{"formula": "ordered Ta0.5Nb0.5N", "sg": "C2", "xc": "PET-MAD-S 1.6 (machine-learned potential)", "formation enthalpy [eV per atom]": -1.30}
{"formula": "Hf2W3N5", "sg": "I4/mmm", "xc": "DFT-LDA", "formation enthalpy [eV per atom]": -1.25}
{"formula": "Mg3P2", "sg": "Pn-3m", "xc": "SevenNet-0 (machine-learned potential)", "formation enthalpy [eV per atom]": -0.52, "measured": "Mg3P2 (Ia-3): formation enthalpy -464.42 kJ/mol (298 K)"}
{"formula": "SnSiTe", "sg": "P4/nmm", "xc": "r2SCAN+rVV10", "formation enthalpy [eV per atom]": 0.21}
{"formula": "SnAl2", "sg": "P-3m1", "xc": "PBE+D3(BJ)", "formation enthalpy [eV per atom]": 0.16}
{"formula": "Ni2PdIn3", "sg": "Cmmm", "xc": "GGA-PBEsol", "formation enthalpy [eV per atom]": -0.31}
{"formula": "ordered Ba0.5Sr0.5Hg5", "sg": "P6/mmm", "xc": "revTPSS", "remark": "doubtful: it includes the strain energy of another functional's geometry", "formation enthalpy [eV per atom]": -0.27}
{"formula": "cobalt aluminum oxide spinel", "xc": "GGA-PBEsol", "remark": "not the ground state", "formation enthalpy [eV per atom]": -2.44, "measured": "formation enthalpy -1946.8 kJ/mol, or -2.8825 eV/atom (cubic, 298 K)"}
{"formula": "Si4C3Ge", "sg": "P3m1", "xc": "r2SCAN+rVV10+SOC", "remark": "doubtful: it includes the strain energy of another functional's geometry", "formation enthalpy [eV per atom]": 0.03}
{"formula": "MgTc4O8", "sg": "R-3m", "xc": "GGA-PBEsol", "formation enthalpy [eV per atom]": -1.53}
{"formula": "CuGaI4", "sg": "P2/m", "xc": "r2SCAN+D3(BJ)", "formation enthalpy [eV per atom]": -0.55}
{"formula": "WSnS2Se2", "sg": "P-6m2", "xc": "PBE+D3(BJ)", "formation enthalpy [eV per atom]": -0.36}
{"formula": "Zn2HgSn", "sg": "Cm", "xc": "vdW-DF2", "remark": "doubtful: it includes the strain energy of another functional's geometry", "formation enthalpy [eV per atom]": 0.31}
{"formula": "NbMoN2", "sg": "Pmm2", "xc": "GGA-PBEsol", "formation enthalpy [eV per atom]": -0.98}
{"formula": "FeCoNi2", "sg": "F-43m", "xc": "MACE-MPA-0 (machine-learned potential)", "formation enthalpy [eV per atom]": 0.05}
{"formula": "LaBeSbO", "sg": "P4/nmm", "xc": "r2SCAN meta-GGA", "remark": "doubtful: it includes the strain energy of another functional's geometry", "formation enthalpy [eV per atom]": -1.89}
{"formula": "mercury(I) iodide (HgI)", "sg": "Fm-3m", "xc": "SevenNet-0 (machine-learned potential)", "remark": "doubtful: it includes the strain energy of another functional's geometry", "formation enthalpy [eV per atom]": -0.13, "measured": "Hg2I2 (I4/mmm): formation enthalpy -121 kJ/mol (298 K)"}
{"formula": "Ag2Au2SSe", "sg": "Amm2", "xc": "GGA-PBE", "formation enthalpy [eV per atom]": 0.01}
{"formula": "CdCuAl4O8", "sg": "F-43m", "xc": "GGA-PBEsol", "formation enthalpy [eV per atom]": -2.43}
{"formula": "AuLi2AsSe4", "sg": "P-42m", "xc": "GGA-PBE", "remark": "doubtful: it includes the strain energy of another functional's geometry", "formation enthalpy [eV per atom]": -0.42}
{"formula": "Cu4InBi", "sg": "P-6m2", "xc": "PET-OMat-S (machine-learned potential)", "formation enthalpy [eV per atom]": 0.24}
{"formula": "LaTaO2S2", "sg": "R-3m", "xc": "SevenNet-0 (machine-learned potential)", "formation enthalpy [eV per atom]": -2.13}
{"formula": "NaNiTeO4", "sg": "Imma", "xc": "PBE+U", "formation enthalpy [eV per atom]": -1.49}
{"formula": "Pb3Sn2S2Se3", "sg": "R-3m", "xc": "GGA-PBE", "formation enthalpy [eV per atom]": -0.50}
{"formula": "HfNbSi2", "sg": "R-3m", "xc": "TPSS", "remark": "doubtful: it includes the strain energy of another functional's geometry", "formation enthalpy [eV per atom]": -0.39}
{"formula": "CdZn2O3", "sg": "I-4m2", "xc": "GGA-PBEsol", "remark": "doubtful: it includes the strain energy of another functional's geometry", "formation enthalpy [eV per atom]": -1.27}
{"formula": "TiCrN2", "sg": "P-6m2", "xc": "GGA-PBE", "remark": "doubtful: it includes the strain energy of another functional's geometry", "formation enthalpy [eV per atom]": -0.96}
{"formula": "CoVSi2", "sg": "P21", "xc": "GGA-PBE", "remark": "doubtful: it includes the strain energy of another functional's geometry", "formation enthalpy [eV per atom]": -0.44}
{"formula": "ordered NbS1.5Se0.5", "sg": "P3m1", "xc": "GGA-PBE", "remark": "doubtful: it includes the strain energy of another functional's geometry", "formation enthalpy [eV per atom]": -1.04}
{"formula": "SrBaHfTiO6", "sg": "P4/mmm", "xc": "r2SCAN meta-GGA", "formation enthalpy [eV per atom]": -3.59}
{"formula": "cadmium(II) oxide (CdO)", "sg": "Fm-3m", "xc": "GGA-PBE", "formation enthalpy [eV per atom]": -1.02, "measured": "formation enthalpy -254.6 kJ/mol (298 K)"}
{"formula": "TiSn4S8Se2", "sg": "P3m1", "xc": "optB88-vdW", "remark": "doubtful: it includes the strain energy of another functional's geometry", "formation enthalpy [eV per atom]": -0.66}